Computed values

At the DFT (PBEsol) level, tetragonal CaAg6Ge2 in P4/mmm, no. 123 ((001) plane strained biaxially by +2%, remaining dimensions unchanged) shows a DOS within ~0.2 eV of E_F of 0.282 states/eV per atom, a strain energy of 7.879 meV per atom and a mean biaxial stress (tension positive) of 3.244 GPa.
At the PBEsol+SOC level, LaCu3Al2 in P6/mmm (remark: doubtful) shows a DOS within ~0.2 eV of E_F of 0.476 states/eV per atom.
At the revTPSS level, tetragonal YB2C2 in P4/mbm, no. 127 shows a DOS within ~0.2 eV of E_F of 0.179 states/eV per atom.
According to DFT (PBEsol), hexagonal InBi in P-6m2, no. 187 (+1% axial strain in the [0001] direction) (remark: doubtful: the k-mesh, or the interpolation on it, may be too coarse) has a DOS within ~0.2 eV of E_F of 0.535 states/eV per atom.
At the DFT (LDA) level, rhombohedral NbS2 in R-3m, no. 166 shows a DOS within ~0.2 eV of E_F of 0.634 states/eV per atom and an average Fermi velocity of 4.200 10⁵ m/s.
At the DFT (LDA) level, tetragonal Rh4Cu2In2BC in I4/mmm, no. 139 shows a DOS within ~0.2 eV of E_F of 0.345 states/eV per atom.
At the SOGGA level, rhombohedral BaSrCd2 in R3m, no. 160 shows a DOS within ~0.2 eV of E_F of 0.869 states/eV per atom and an average Fermi velocity of 3.133 10⁵ m/s.
According to HSE06+D3(BJ), monoclinic NbSn2Te6 in C2/m, no. 12 has a DOS within ~0.2 eV of E_F of 0.248 states/eV per atom.